At the r2SCAN+rVV10 level, the reaction Ga(CH3)3(g) → Ga(CH3)2* + CH3* (dissociative adsorption; Ga(CH3)2 goes to the N atom and CH3 to the Ga atom) at two bonded surface atoms (bare Ga and bare N) on clean GaN:Si (10-10) (one Si on the closest like outermost-layer site not bonded to the site of interest) (1.32 nm² surface cell) shows a bond distance of the new Ga-N bond in the product state of 1.91 Å and a bond distance of the new C-Ga bond in the product state of 1.97 Å.